hybrid DFT (HSE06) gives Mg2ZnTe3 [Cmc21, orthorhombic] a theoretical Eg^dir of 3.02 eV.
DFT (r2SCAN) gives Ca2CuIn3 [P3m1, trigonal] an elastic shear modulus of 28 GPa and an elastic modulus (E) of 71 GPa.
DFT (r2SCAN) predicts that TmPd2Si [Pnma, orthorhombic] has a D_calc of 9.99 g/cc, a formation energy ΔEcp relative to the most competing phases of -8 meV atom⁻¹ and a DOS at the Fermi level of 0.31 per eV per atom.
DFT (r2SCAN) predicts that the (0001) surface of YNi5 [P6/mmm, hexagonal] has a γ_surf of 2.22 J/m2.
PBEsol, on the structure from r2SCAN+rVV10 predicts that CrO(PO4) [P4/n, tetragonal] has a PBEsol high-frequency dielectric constant of 5.27.
DFT (r2SCAN) predicts that Mn6Ga2C [Fm-3m, cubic] has an enthalpy of formation of -0.16 eV per atom.
hybrid DFT (HSE06) predicts that Y2CTe [P63/mmc, hexagonal] has a phonon mean-free-path at a normalised accumulated thermal conductivity of 0.5 at room temperature (Peierls–Boltzmann equation, HSE06) of 16.0 nm and a 4ph share of the total scattering rate of heat-carrying phonons at room temperature (HSE06 phonon BTE) of 6.7 %.
r2SCAN+rVV10 predicts that La4GeSbTe2 [P2/m, monoclinic] has an average volume per atom of 33.4 Å^3/atom.
r2SCANh, of the electrons alone, at long wavelengths gives SrZr2O5 [Pnma] a double refraction of 0.012 and a refractive index of 1.924.
DFT (r2SCAN) gives the (001) surface of Sc2SiSe [I41/amd, tetragonal] a work function Φ of 4.15 eV.
DFT (r2SCAN) gives the (21-30) surface of hexagonal ErGaO3 a γ_surf of 1.12 J/m2.
DFT (r2SCAN) gives TaNb2VTe8 [P-1, triclinic] an enthalpy of formation of -0.48 eV per atom.
r2SCAN with spin-orbit coupling predicts that Sc2OsPt [Fm-3m, cubic] has an E_inv (r2SCAN, negative for inverted bands) of -0.60 eV.
hybrid DFT (HSE06) gives SbAsTeSe2 [R3m, rhombohedral] a theoretical energy band gap of 0.48 eV.
HSE06, with r2SCAN's spin-orbit correction gives SrLa2BeO5 [Pna21, orthorhombic] a theoretical photodiode band gap of 5.53 eV.
DFT (r2SCAN) predicts that Ga2Se5 [I4/m, tetragonal] has an enthalpy of formation of -0.46 eV per atom.